DFT results

| compound | space group | case | method | volume [Å³ per atom] |
|---|---|---|---|---|
| Ta₃MoSi₂ (tantalum molybdenum silicide) | Fmm2 | - | PBEsol | 15.4 |
| Ba-Zn-Ga compound BaZnGa₃ | I4mm | - | r2SCAN | 22.1 |
| Ca₂LaSe₃ (calcium lanthanum selenide) | Immm | - | PBEsol | 26.0 |
| ordered In₀.₅Ga₀.₅S | P2₁/m | +2.4% equibiaxial strain in (010) | HSE06 | 30.5 |
| GaScO₃ (gallium scandium oxide) | R3c | - | PBEsol | 10.6 |
| ordered PbS₀.₇₅Te₀.₂₅ | Cmmm | - | LDA | 26.3 |
| CuSiAsO | R3m | - | PBEsol | 15.7 |
| Rb₂PdF₅ (rubidium palladium fluoride) | P4/mmm | 5 GPa | PBEsol | 16.3 |
| NiGe₂ (nickel digermanide) | I4/mcm | - | MACE-MPA-0 (machine-learned potential) | 15.0 |
| Ge₅Si₂C | Cmm2 | 12 GPa | AM05 | 17.1 |
| Nb-Mo compound NbMo | Pm3̄m | - | AM05 | 16.3 |
| Al₂Ga₂B₂Sb₃P₃ | C2 | - | MACE-MPA-0 (machine-learned potential) | 21.2 |